DFT results

At the r2SCAN level, Ba₂ScAsO₆ (#225) shows a root-mean-square displacement of Ba along one axis at 0 K of 0.033 Å, a root-mean-square displacement of Sc along one axis at 0 K of 0.041 Å, a root-mean-square displacement of As along one axis at 0 K of 0.031 Å and a root-mean-square displacement of O along one axis at 0 K of 0.055 Å.
According to r2SCAN, Cu₃CrS₄ (#215) has a root-mean-square displacement of Cu along one axis at 0 K of 0.051 Å, a root-mean-square displacement of Cr along one axis at 0 K of 0.041 Å and a root-mean-square displacement of S along one axis at 0 K of 0.051 Å.
According to r2SCAN+rVV10, C₆H₄HgN₄S₂ (#15) has a root-mean-square displacement of Hg along one axis at 0 K of 0.044 Å, a root-mean-square displacement of C along one axis at 0 K of 0.073 Å, a root-mean-square displacement of N along one axis at 0 K of 0.077 Å, a root-mean-square displacement of H along one axis at 0 K of 0.145 Å and a root-mean-square displacement of S along one axis at 0 K of 0.068 Å.
According to r2SCAN+U, orthorhombic LuFeO3 (Pnma) has a root-mean-square displacement of Lu along one axis at 0 K of 0.031 Å, a root-mean-square displacement of Fe along one axis at 0 K of 0.037 Å and a root-mean-square displacement of O along one axis at 0 K of 0.054 Å.
According to r2SCAN, Co₅Ga₃ (#65) has a root-mean-square displacement of Co along one axis at 0 K of 0.040 Å and a root-mean-square displacement of Ga along one axis at 0 K of 0.038 Å.
According to r2SCAN, L12 ZrIr₃ (#221) has a root-mean-square displacement of Zr along one axis at 0 K of 0.032 Å and a root-mean-square displacement of Ir along one axis at 0 K of 0.026 Å.
According to r2SCAN+rVV10, BaSrMnS₃ (#62) has a root-mean-square displacement of Ba along one axis at 0 K of 0.038 Å, a root-mean-square displacement of Sr along one axis at 0 K of 0.046 Å, a root-mean-square displacement of Mn along one axis at 0 K of 0.048 Å and a root-mean-square displacement of S along one axis at 0 K of 0.054 Å.
At the r2SCAN level, Ti3Zn3N (Fd-3m) shows a root-mean-square displacement of Ti along one axis at 0 K of 0.041 Å, a root-mean-square displacement of Zn along one axis at 0 K of 0.041 Å and a root-mean-square displacement of N along one axis at 0 K of 0.052 Å.
According to r2SCAN+rVV10, Zn₃BeTe₄ (#121) has a root-mean-square displacement of Zn along one axis at 0 K of 0.049 Å, a root-mean-square displacement of Be along one axis at 0 K of 0.072 Å and a root-mean-square displacement of Te along one axis at 0 K of 0.038 Å.
At the r2SCAN+U level, SrCoAs₂O₇ (#14) shows a root-mean-square displacement of Sr along one axis at 0 K of 0.042 Å, a root-mean-square displacement of Co along one axis at 0 K of 0.043 Å, a root-mean-square displacement of As along one axis at 0 K of 0.036 Å and a root-mean-square displacement of O along one axis at 0 K of 0.060 Å.
According to r2SCAN+rVV10, KAlTe₂ (#140) has a root-mean-square displacement of K along one axis at 0 K of 0.067 Å, a root-mean-square displacement of Al along one axis at 0 K of 0.055 Å and a root-mean-square displacement of Te along one axis at 0 K of 0.042 Å.
According to r2SCAN, KBH4 (P42/nmc) has a root-mean-square displacement of K along one axis at 0 K of 0.067 Å, a root-mean-square displacement of B along one axis at 0 K of 0.084 Å and a root-mean-square displacement of H along one axis at 0 K of 0.159 Å.
According to r2SCAN, YCu₃(OH)₆Cl₃ (#164) has a root-mean-square displacement of Y along one axis at 0 K of 0.041 Å, a root-mean-square displacement of Cu along one axis at 0 K of 0.046 Å, a root-mean-square displacement of O along one axis at 0 K of 0.058 Å, a root-mean-square displacement of H along one axis at 0 K of 0.134 Å and a root-mean-square displacement of Cl along one axis at 0 K of 0.066 Å.
At the r2SCAN+rVV10 level, CH5ClNO3PZn (P21/c) shows a root-mean-square displacement of N along one axis at 0 K of 0.070 Å, a root-mean-square displacement of H along one axis at 0 K of 0.142 Å, a root-mean-square displacement of Zn along one axis at 0 K of 0.049 Å, a root-mean-square displacement of C along one axis at 0 K of 0.065 Å, a root-mean-square displacement of P along one axis at 0 K of 0.047 Å and a root-mean-square displacement of O along one axis at 0 K of 0.067 Å.
According to r2SCAN, CuScOS (#129) has a root-mean-square displacement of Cu along one axis at 0 K of 0.057 Å, a root-mean-square displacement of Sc along one axis at 0 K of 0.045 Å, a root-mean-square displacement of O along one axis at 0 K of 0.053 Å and a root-mean-square displacement of S along one axis at 0 K of 0.054 Å.
At the r2SCAN level, rock-salt RbF (Fm-3m) shows a root-mean-square displacement of Rb along one axis at 0 K of 0.052 Å and a root-mean-square displacement of F along one axis at 0 K of 0.075 Å.
At the r2SCAN level, BaCaAg₂P₂ (#164) shows a root-mean-square displacement of Ba along one axis at 0 K of 0.039 Å, a root-mean-square displacement of Ca along one axis at 0 K of 0.054 Å, a root-mean-square displacement of Ag along one axis at 0 K of 0.044 Å and a root-mean-square displacement of P along one axis at 0 K of 0.056 Å.
According to r2SCAN+rVV10, CaI₂·2H₂O (#12) has a root-mean-square displacement of Ca along one axis at 0 K of 0.060 Å, a root-mean-square displacement of O along one axis at 0 K of 0.093 Å, a root-mean-square displacement of H along one axis at 0 K of 0.178 Å and a root-mean-square displacement of I along one axis at 0 K of 0.053 Å.
At the r2SCAN level, alpha-Zr shows a root-mean-square displacement of Zr along one axis at 0 K of 0.040 Å.
According to r2SCAN+rVV10, ordered Mg₀.₂₅Hg₀.₇₅Te (#215) has a root-mean-square displacement of Mg along one axis at 0 K of 0.065 Å, a root-mean-square displacement of Hg along one axis at 0 K of 0.050 Å and a root-mean-square displacement of Te along one axis at 0 K of 0.044 Å.
According to r2SCAN+rVV10, α-BeCl₂ has a root-mean-square displacement of Be along one axis at 0 K of 0.075 Å and a root-mean-square displacement of Cl along one axis at 0 K of 0.065 Å.
At the r2SCAN level, Y₄RhAl (#216) shows a root-mean-square displacement of Y along one axis at 0 K of 0.042 Å, a root-mean-square displacement of Rh along one axis at 0 K of 0.042 Å and a root-mean-square displacement of Al along one axis at 0 K of 0.059 Å.
According to r2SCAN, Fe₃Si (#225) has a root-mean-square displacement of Fe along one axis at 0 K of 0.040 Å and a root-mean-square displacement of Si along one axis at 0 K of 0.052 Å.
According to r2SCAN, LaRu₂Si₂ (#139) has a root-mean-square displacement of La along one axis at 0 K of 0.035 Å, a root-mean-square displacement of Ru along one axis at 0 K of 0.033 Å and a root-mean-square displacement of Si along one axis at 0 K of 0.046 Å.